{"formula": "Hf2TiMoO8", "sg": "P2/m, #10", "xc": "PBE", "volume [Å³/atom]": 11.9}
{"formula": "In3Al3NSb5", "sg": "P3m1", "xc": "rev-vdW-DF2", "volume [Å³/atom]": 30.0}